Calculated properties

optB88-vdW run on Ti(OMe)4 adsorbed on bare C54-TiSi2(001), molecular adsorption, coverage 0.64 nm⁻² (remark: not checked against measurements; the thin slab distorts; counts from the monomer, though the vapour can be largely dimers; the surface is metastable, as it has a lower form; a bond of the surface opens) finished: binding energy to the surface (negative if bound) = -3.84 eV
ωB97M-V//ωB97X-D3(BJ) run on gaseous CH3CH2CH(CH3)NHC(CH3)CH2CH3 (remark: not checked against measurements) finished: adiabatic ionization energy = 4.61 eV
transition-state theory on HSE06-D3(BJ)//r2SCAN+rVV10 with a CCSD(T) cluster correction run on otherwise H-passivated Si(001)-2×1 surface, reaction NH3(g) → NH2* + H* (dissociative adsorption) at the two atoms of one dimer (bare Si and bare Si), 2.36 nm² slab cell (remark: r2SCAN+rVV10 missed its lab check on barriers) finished: log10 k (s⁻¹) for barrier crossing from the adsorbed state, 1000 °C = 9.6
HSE06//r2SCAN+rVV10 run on F-exchanged β-Si3N4(0001) (initially 6.0 OH and 6.0 NH per nm², 4.0 OH per nm² replaced by F), lateral cell area of 1.50 nm² (remark: the starting surface has a lower form) finished: E_vac(modified) − E_vac(unmodified), each relative to the potential deep in the slab = -0.24 eV
rev-vdW-DF2 run on bare Cu(111), ordered monolayer of the phosphonic acid C11H23O3P (R-PO(OH)2 → RPO3H* + ½ H2, R = undec-10-enyl), 3.64 molecules per nm², 1 per cell (remark: this kind of calculation missed its lab check) finished: film thickness from the topmost atom of the uncoated substrate to the topmost atom of the monolayer, ignoring hydrogen = 12.0 angstrom
r2SCAN run on amorphous Ga-Zn-O with Ga:Zn = 1:5, Zn atom (bonded to 4 O; 3.79 Å from the defect) at an O vacancy (charge 0; the missing O was bonded to 4 Zn; nearest metals Zn at 1.4 Å, Zn at 1.9 Å, Zn at 1.9 Å, Ga at 3.3 Å and Zn at 3.5 Å) (remark: such values missed their lab check; a learned potential made the glass) finished: ⁶⁷Zn quadrupole coupling C_Q (eQV_zz/h) = -36.3 MHz, EFG asymmetry parameter η = 0.72
LDA run on 4L-MoSe2 (AbA BcB CaC AcA), site letters run upward through the stack, cations lowercase and anions uppercase (remark: not checked against measurements) finished: in-plane lattice constant held at the single-layer value = 3.244 angstrom, electrostatic potential difference (vacuum above minus vacuum below) = -138.4 mV, 2D sheet polarization normal to the plane (positive toward the top) = -1.225 pC/m
r2SCAN+rVV10 run on supported W_2 cluster on bare m-HfO2(-111), most stable structure located, not reacted with the substrate (remark: this method missed its lab check; rests on an intact structure that is metastable against reacting with the surface) finished: binding energy per atom relative to isolated adatoms (positive = bound) = 1.57 eV, adatom detachment energy (one atom, final state an isolated adatom) = 3.14 eV, E_form per atom (vs. bulk metal) = 4.51 eV, cluster binding energy per atom with respect to atoms in vacuum (> 0 if bound) = 3.84 eV
r2SCAN run on melt-quenched amorphous InGaZnO4 (quench rate 3 K/ps), O atom (bonded to 2 In and 2 Zn; 3.58 Å from the defect) at an O vacancy (charge 0; the missing O was bonded to 1 Ga and 2 Zn; nearest metals Ga at 1.4 Å, Zn at 1.8 Å, Zn at 1.9 Å, Ga at 2.9 Å and Ga at 3.0 Å) (remark: not checked against measurements; a learned potential made the glass; with the core hole its sign may differ) finished: initial-state O 1s binding energy relative to the average for oxygen in the defect-free film = 0.06 eV, initial-state oxygen 1s core-electron binding energy minus that of the same atom without the defect = -0.09 eV
rev-vdW-DF2 run on C2H5 adsorbed on the Ir(111) surface finished: shortest interfacial C–Ir bond, adsorbate C to surface Ir = 2.14 angstrom, d_max(C-H) within the adsorbate = 1.11 angstrom, intra-adsorbate C–C bond length = 1.52 angstrom
r2SCAN + T-matrix and Boltzmann transport run on 4H-SiC, phosphorus interstitial defect, 4H, q = +3, without phonon-carrier scattering, isotropic average (remark: this method missed its lab check on dopants that give free carriers; the defect's scattering is probably a little low) finished: phonon thermal conductivity at room temperature and a defect density of 1 × 10¹⁷ cm⁻³ = 428 W m⁻¹ K⁻¹, phonon thermal conductivity at room temperature and a defect density of 1 × 10¹⁸ cm⁻³ = 422 W m⁻¹ K⁻¹, lattice thermal conductivity (LTC) with 1 × 10^19 defects/cm^3 at room temperature = 376 W m⁻¹ K⁻¹, κ_latt(300 K) at a defect concentration of 1×10²⁰ cm⁻³ = 247 W m⁻¹ K⁻¹, kL (300 K, defect conc. 1e21 cm⁻³) = 117 W m⁻¹ K⁻¹
ωB97M-V//ωB97X-D3(BJ) run on gas-phase dissociation Ru(allyl)Cl(CO)3 → Ru(allyl)Cl(CO)2 + CO (remark: not checked against measurements) finished: 0 K bond dissociation energy = 1.46 eV
HSE06 run on Ni2VAl in Fm-3m (remark: not checked against measurements; the lattice has imaginary phonons at 295 K in one or more functionals; this method has a lower state, which isn't used) finished: combined area of the spin-up and spin-down Fermi surfaces = 26.3 Å⁻², Fermi velocity averaged over the Fermi surface = 4.55 ×10⁵ m/s, N(EF) = 0.439 states/(eV atom)
DD-PBE0 on HSE06 geometries run on 2H-AlN, chlorine atom occupying a nitrogen lattice site, charge -1, spin 1/2, about Cs symmetry, nucleus: Al with 4 N at 1.87 to 1.90 Å, 5.22 Å from the atom with the most spin, mean of 2 alike (remark: the isotropic part lacks core polarization) finished: ²⁷Al Fermi contact coupling A_iso = 11.1 MHz, axial part b of the aluminum-27 hyperfine interaction (A∥ = A_iso + 2b) = 0.48 MHz
PBEsol on HSE06 geometries run on SiO2 on Si0.75Ge0.25(001) strained to Si, O vacancy (charge 0; 3.0 Å into the amorphous SiO2 from the interface; nearest its centre are Si at 1.3 Å, Si at 1.4 Å and O at 2.4 Å) in a stack (remark: atoms' shifts narrowly missed their lab check; one small model of the interface; the alloy is an ordered stand-in) finished: defect-induced initial-state O 1s core-level shift for one atom 3.4 Å from the defect center = 0.03 eV, defect-induced initial-state Si 2p core-level shift for one atom 3.6 Å from the defect center = -0.01 eV, mean defect-induced chemical shift of the oxygen 1s binding energy (initial state, 2 atoms at 3.6 Å from the defect centre) = -0.03 eV, defect-induced initial-state Si 2p core-level shift for one atom 3.7 Å from the defect center = 0.04 eV, defect-induced initial-state Si 2p core-level shift for one atom 3.9 Å from the defect center = 0.08 eV, defect-induced initial-state Si 2p core-level shift for one atom 4.0 Å from the defect center = 0.01 eV
r2SCAN run on Be-doped polar orthorhombic HfO2 (Pca2₁) with Be on 6.25% of cation sites and charge-compensating vacancies on 3.12% of O sites, unstressed, a single quasi-random Hf30Be2O62 supercell, uniform P reversal in which polar and spacer layers trade places (remark: not checked against measurements) finished: E_reversed − E_initial (dopants fixed in place) = 5.1 meV per formula unit, Ps along c (ΔP/2) = 39.5 μC/cm2
PBE0-D3(BJ)//ωB97X-D3(BJ) run on the gas-phase ligand exchange ZrCl4 + SiH(CH3)3 → ZrHCl3 + SiCl(CH3)3 (remark: not checked against measurements) finished: 298 K reaction enthalpy = 86.0 kJ/mol
ωB97M-V//ωB97X-D3(BJ) run on gas-phase negative ion formation via e⁻ + NI3 → NI2 + I⁻ (remark: not checked against measurements) finished: thermodynamic energy threshold E_thr at 0 K = -1.98 eV
r2SCAN+rVV10//rev-vdW-DF2 run on Al(EtCp)Cl2 adsorbed on Al/Co-terminated CoAl(110) (remark: the same calculation in rev-vdW-DF2 missed its lab check; the slab's lower magnetic state isn't used) finished: ΔE_ads (negative for stable adsorption) = -3.68 eV, formation energy relative to Al(s), CH4(g), HCl(g) and H2(g) = 1.77 eV
CCSD(T)//ωB97X-D3(BJ) run on gas-phase dissociative ionization e⁻ + GaH(NMe2) → Ga(NMe2) + H⁺ + 2 e⁻ (remark: not checked against measurements) finished: thermodynamic energy threshold E_thr at 0 K = 14.91 eV
HSE06 (partly with r2SCAN force constants) + T-matrix and Boltzmann transport run on corundum (Al2O3), cobalt atom occupying an aluminum lattice site, charge state -1, 3 unpaired electrons, free-carrier scattering neglected, defect concentration 1 × 10²⁰ cm⁻³, directionally averaged (remark: the same calculation in r2SCAN missed its lab check on dopants that give free carriers; leaves out scattering by the defect's spin or reorientation) finished: lattice thermal conductivity κL at room temperature in the mass-only approximation for defect scattering = 34.1 W m⁻¹ K⁻¹
ωB97M-V/SMD//B3LYP-D4 with 12 explicit outer waters plus a DLPNO-CCSD(T) correction found without them run on the aqueous equilibrium [Zr(OH)2(H2O)6]²⁺ + H2O2 ⇌ [Zr(O2)(H2O)6]²⁺ + 2 H2O, ligand, in any protonation state: peroxide (remark: not checked against measurements, and ωB97M-V/SMD's mean absolute error on binding constants is 1.8 log units) finished: logarithmic equilibrium constant log K at 25 °C = 9.1
TASK on r2SCAN geometries run on F-43m 3C-SiC with 0.926% In occupancy of the C site (4.5×10²⁰ cm⁻³), neutral dopants in a periodic supercell, undoped r2SCAN lattice parameters, without SOC (remark: not checked against measurements) finished: calculated ⟨E⟩ − Ev of the majority-spin impurity band in the bandgap = 1.33 eV, calculated bottom of the majority-spin impurity band in the band gap, measured from the valence band maximum = 1.27 eV, calculated in-gap IB maximum, E_max − Ev (majority spin) = 1.40 eV, occupation of the spin-up (majority) impurity band in the bandgap = 100 %, percentage indium character of the dopant-induced in-gap band in the majority spin channel = 31 %, projection of the spin-up (majority) in-gap impurity band onto the atoms adjacent to In = 24 %
HSE06 run on YPdTl in P-62m, crystal structure from r2SCAN finished: Fermi velocity averaged over the Fermi surface = 5.87 ×10⁵ m/s
LAK on r2SCAN geometries run on amorphous oxide with a metal composition of In:Ga:Zn = 4:1:1, O atom (bonded to 2 In and 1 Ga at 1.93 to 2.15 Å), sample 1, generated by quenching, no defect introduced (remark: such values missed their lab check; a learned potential made the glass) finished: ¹⁷O QCC (C_Q) = 2.66 MHz
harmonic transition-state theory on rev-vdW-DF2 run on decomposition of surface-bound Mo(PF3)2 to surface-bound Mo(PF3) and PF3 on silicon-terminated tetragonal MoSi2(112) (remark: this method missed its lab check on barriers) finished: log₁₀ of the forward rate constant kf (s⁻¹) at 200 °C = -0.6, log₁₀ of the forward rate constant kf (s⁻¹) at 300 °C = 1.8, log₁₀ of the forward rate constant kf (s⁻¹) at 400 °C = 3.6, log10(k_rev/s⁻¹) at 300 °C, per site at unit coverages = 13.1
rev-vdW-DF2 run on NH adsorbed on the Ru(0001) surface (remark: this method missed its lab check) finished: formation energy relative to NH3(g) and H2(g) = -0.81 eV
RPBE run on the CsCl-type RuAl(110) / 3 atomic planes of Ta-terminated rock-salt TaN(111) / CsCl-type RuAl(110) junction, listed from the bottom up, matched at 8:12:8 surface cells, strained by up to 3%, each crystal's close-packed rows turned from the last one's by 7° then 7° (remark: the same calculation in r2SCAN missed its lab check; an idealized interface) finished: work of adhesion between the TaN and the upper RuAl = 4.57 J/m^2
PBE0-D3(BJ) run on gaseous In(NEt2)3 finished: permanent dipole moment = 0.62 D, highest occupied molecular orbital eigenvalue, ε_HOMO = -5.47 eV, calculated H-L gap = 5.03 eV, E_ZPE = 1087.4 kJ/mol, S⦵(298 K) = 673 J/(mol K), strongest infrared absorption peak, harmonic wavenumber = 2967 cm-1
rev-vdW-DF2 run on MoO adsorbed on the Mo(110) surface (remark: this method missed its lab check) finished: ΔEf (vs. Mo(s), H2O(g), H2(g)) = -0.24 eV
LAK on r2SCAN geometries run on amorphous In-Zn-O with In:Zn = 1:1, O atom (bonded to 2 In and 2 Zn; 3.54 Å from the defect) at an O vacancy (charge +2; the missing O was bonded to 3 In and 2 Zn; nearest metals In at 2.0 Å, In at 2.4 Å, Zn at 2.5 Å, Zn at 2.7 Å and In at 2.7 Å) (remark: such values missed their lab check; a learned potential made the glass) finished: ¹⁷O QCC (C_Q) = -2.03 MHz
r2SCAN+rVV10 run on ZrO2 in the tetragonal P42/nmc structure with Y replacing 6.25% of the cations, charge-balanced by vacancies on 1.56% of the O sites, coherent with the (001) plane of the polar phase at +1% biaxial strain, in its own most stable orientation, one SQS supercell (Zr30Y2O63) (remark: this method missed its lab check) finished: direction-averaged clamped-strain static permittivity = 57.6, strain-clamped static relative permittivity normal to the film, fourfold axis perpendicular to the film normal = 73.3, smallest principal value of εr^S (static) = 19.8, intermediate principal component of the static permittivity tensor (clamped) = 65.5, greatest principal value of the static relative permittivity tensor at zero strain change = 87.6